First-principles data

- LaLuAl2O6 (space group P4/mmm, no. 123), at p = 6 GPa: DFT-r2SCAN volume 10.0 Å³/atom
- La2Co2SiGeP2 (space group P21/m), spins alternating (010) planes: DFT-HSE06 net spin moment 0.00 μB/atom
- CsRb2CoO4 (space group I-4m2): DFT-PBEsol formation enthalpy -1.20 eV/atom
- CsUO3Br (space group P2_1/m, no. 11), [010] axis strained uniaxially by +3%: DFT-r2SCAN volume 24.7 Å³/atom
- Ag4Au5Zn (space group P2/m): PET-MAD-S 1.6 (machine-learned potential) volume 17.3 Å³/atom
- Ni3Fe (space group Pmmm, no. 47): DFT-r2SCAN formation enthalpy -0.07 eV/atom
- Cu7In (space group Fm-3m): MS1 formation enthalpy 0.04 eV/atom
- CrNi6Sn (space group P4/mmm, no. 123), [001] axis strained uniaxially by +2%: PET-OMat-S (machine-learned potential) strain energy per atom 2.195 meV atom⁻¹, uniaxial tensile stress (negative in compression) 2.990 GPa
- Rb2PdS2 (space group Cmc2_1, no. 36): DFT-HSE06 calculated direct gap E_g,dir 2.693 eV
- Ca2Ga2O5 (space group Ima2, no. 46), under uniaxial strain of +2.4% in the [010] direction, other dimensions fixed: DFT-HSE06 absorption edge at α = 10 μm⁻¹ 5.367 eV, reflectance (589 nm) 8.945 %, refractive index n (λ = 589 nm) 1.853, extinction coefficient at 589 nm 0.000, refractive index n (λ = 193 nm) 2.159, extinction coefficient at 193 nm 0.278
- Ti2Mo5 (space group C2/m, no. 12): RPA@r²SCAN formation enthalpy -0.11 eV/atom
- Ni4Ag5 (space group I4/mmm, no. 139): EAM (force field) volume 14.9 Å³/atom
- C14H14N4O6 (space group P-1, no. 2): RS-DDH calculated direct gap E_g,dir 5.049 eV
- Fe5Pt2PdNi2 (space group P4/mmm), +2.4% biaxial strain in the (100) plane, other dimensions held: MACE-MPA-0 (machine-learned potential) strain energy per atom 21.26 meV atom⁻¹, ⟨σ_∥⟩ (tension positive) 10.26 GPa
- LuCoGa5 (space group P4/mmm, no. 123): PBEsol+DMFT largest paramagnetic-state d-shell local moment at long times 0.069 μ_B, maximum instantaneous local moment of a d shell 1.350 μ_B, ratio of the quasiparticle effective mass to the band mass 1.101
- Mo2SSe3 (space group Pmm2, no. 25): PBEsol+DMFT largest paramagnetic-state d-shell local moment at long times 0.026 μ_B, maximum instantaneous local moment of a d shell 1.767 μ_B
- C18H10Cl2O2S2 (space group P-1), -3.6% uniaxial strain along [100], other dimensions held: LAK (remark: doubtful) electron effective mass m* 6.19 m_0
- Ta3NbSn2O12 (space group P1, no. 1): DFT-HSE06 calculated energy band gap 2.93 eV
- AlTeF (space group P-1, no. 2): DD-RSH-CAM calculated direct gap E_g,dir 3.428 eV
- HgMgTe2 (space group P3m1): DFT (LDA) volume 32.8 Å³/atom
- Y4CuAuZn2 (space group Pmm2, no. 25): MACE-MPA-0 (machine-learned potential) formation enthalpy -0.46 eV/atom
- Pb3Zn2Te5 (space group R-3m, no. 166): DFT-PBEsol D(E) averaged from about 0.2 eV below to about 0.2 eV above E_F 0.121 states/eV per atom
- MgY5Mn3Ni3 (space group Imm2), on the lattice of MgSc5Mn3Ni3: DFT-PBEsol D(E) averaged from about 0.4 eV below to about 0.4 eV above E_F 1.155 states/eV per atom, DOS spin polarization near E_F -54.34 %, largest local magnetic moment (spin contribution) 2.557 μ_B
- Ca5Pt4 (space group C2/m, no. 12), +0.75% (001) biaxial strain: DFT-r2SCAN (remark: doubtful: the k-mesh, or the interpolation on it, may be too coarse) D(E) averaged from about 0.2 eV below to about 0.2 eV above E_F 0.255 states/eV per atom
- L12 Fe3Pt (space group Pm-3m): WC calculated energy band gap 0.00 eV
- Cs3KRb2O6 (space group Imm2, no. 44): DFT-HSE06 lattice parameter a 6.300 angstrom, b 12.72 angstrom, lattice constant c 7.311 angstrom, theoretical density 3.995 g/cm³, mean NN distance 2.170 angstrom, minimum first-shell distance around Rb 2.817 angstrom
- Fe7Pb (space group I4/mmm): WC D(E) averaged from about 0.2 eV below to about 0.2 eV above E_F 0.833 states/eV per atom, DOS spin polarization near E_F -12.55 %, largest local magnetic moment (spin contribution) 2.492 μ_B
- sodium hydrogen selenide (space group P2_1/m, no. 11): DFT-HSE06 calculated energy band gap 3.50 eV
- Ag10Au2In3Ga (space group Pmmm, no. 47): DFT-r2SCAN theoretical density 10.85 g/cm³, mean NN distance 2.908 angstrom, lattice parameter a 5.848 angstrom, b 5.857 angstrom, lattice constant c 8.432 angstrom, mean distance between the gallium site and the 12 closest atoms 2.919 angstrom
- W3In (space group P4/mmm, no. 123): r²SCAN+SOC formation enthalpy 0.47 eV/atom
- Tl2CdPbS4 (space group I-42m, no. 121): DFT-r2SCAN formation enthalpy -0.43 eV/atom
- Mg4La4CdHg3In4 (space group P-43m, no. 215): PET-OMat-S (machine-learned potential) min. optical phonon freq. at Γ (imag. as negative) 30.21 1/cm